DFT results

crystal, space group, system, functional, result
Mg₂O₃H₃Cl, "Pm, #6", -, rev-vdW-DF2, net magnetic moment μ 0.00 Bohr magnetons per atom
Sc₃Bi₂Na₂F₁₇, "P1̄, #2", -, r2SCAN+rVV10, cell volume per atom 15.1 Å³/atom
B1 calcium telluride, -, start: HSE06, derived from G0W0 from HSE06, G0W0 correction to the HSE06 band gap 0.93 eV
Fe₆ZrGe₆, "P6/mmm, #191", -, r2SCAN, net magnetic moment μ 0.00 Bohr magnetons per atom